DFT results

Co2NiSn3 (C2/m, no. 12) by PBEsol → mean first-shell distance ⟨R⟩ for the Sn site 2.899 angstrom